Computed values

| crystal | space group | theory | result |
|---|---|---|---|
| Ta2Ni3Si | P63/mmc | r2SCAN | reflectivity for light of wavelength 450 nm 52 %; reflectivity for light of wavelength 550 nm 55 %; reflectivity for light of wavelength 633 nm 55 %; reflectivity for light of wavelength 650 nm 56 % |
| CFe2Sn2Th2 | #12 | HSE06 | computed electronic band gap 0.00 eV |
| BaLa3In2 | Pm | r2SCAN | average QTAIM charge of Ba 0.88 e; average QTAIM charge of La 0.96 e; average QTAIM charge of In -1.87 e |
| Hf2FeZn | P4/mmm | r2SCAN | ⟨V_Bader⟩(Hf) 15.3 Å³; ⟨V_Bader⟩(Fe) 18.0 Å³; ⟨V_Bader⟩(Zn) 19.0 Å³ |
| MgAu4In | Cmmm | r2SCAN | average QTAIM charge of Mg 1.65 e; average QTAIM charge of Au -0.64 e; average QTAIM charge of In 0.90 e |
| EuSiSr | #62 | r2SCAN | average QTAIM charge of Sr 1.28 e; average QTAIM charge of Eu 1.06 e; average QTAIM charge of Si -2.35 e |
| Tl2AgCaCl5 | Cmc21 | r²SCAN+rVV10 | effective hole mass parallel to a 1.8 m_0; effective mass of holes in the c direction 2.7 m_0 |
| Rb2HgPuCl6 | P-1 | HSE06 | computed Eg (direct) 1.28 eV |